DFT (PBE) gives thiospinel iron indium sulfide a net spin moment of 0.57 μ_B/atom.